Computed values

According to HSE06, a C dangling bond (backed by three Si) with added O near the interface of SiO2 on the polar faces of 4H-SiC (0.9 Å into the 4H-SiC from interface 2, the C face, (000-1), of 4H-SiC against SiO2) (remark: one site in one model; shallow levels aren't counted; a lower structure may be missing; the passivant also bonds to other atoms) has a thermodynamically stable charge state with E_F at the 4H-SiC valence band maximum of 1 e and an equilibrium charge state at E_F = E_C in 4H-SiC of -1 e.